Simulation summary

[rev-vdW-DF2] substitutional C impurity at a lattice site 5.2 Å beneath the (110) surface of Rh, relaxed C position: off-site (remark: this method missed its lab check on pure metals): substitutional defect formation energy (μ_C from gaseous CH4 minus 2 H2, μ_Rh from bulk solid Rh) = 3.36 eV